| Crystal | System | Functional | Remark | Result |
|---|---|---|---|---|
| silanol-terminated SiO2 (α-cristobalite, (101) face) with 4.9 single ≡Si–OH sites per nm² | C atom (in C2H6InO3; bonded to 3 H and In) of the adsorbed product of the step O-InMe2* + O3 → O-InMe(OOOMe)* (earlier: InMe3 binds at O-H and loses Me as CH4), surface coverage 0.61 nm⁻² | r2SCAN+rVV10 | the product may have lower forms | bond length C-H 1.09 Å; bond length C-In 2.12 Å; height above the adsorbate-free surface's top heavy atom 2.4 Å |
| F-terminated m-HfO2(-111) (18.3 F nm⁻²) | C atom (in C2H6In; bonded to 3 H and In; one of 2 alike) of reacted InMe3 (split into C2H6In (on F) and CH3 (on Hf)), surface coverage 0.76 nm⁻² | r2SCAN+rVV10 | the surface is metastable, as it has a lower form; other products may be lower | bond length C-H 1.09 Å; bond length C-In 2.12 Å; height above the adsorbate-free surface's top heavy atom 2.3 Å |
| adsorbate-free Ru (0001) facet | C atom (in C4H4S; bonded to H, C and S, and to Ru of the surface) of reacted thiophene (rearranged), surface coverage 0.99 nm⁻² | r2SCAN+rVV10 | other products may be lower | bond length C-H 1.09 Å; bond length C-C 1.42 Å; bond length C-S 1.79 Å; bond length C-Ru (to the surface) 2.16 Å; height above the adsorbate-free surface's top heavy atom 2.2 Å |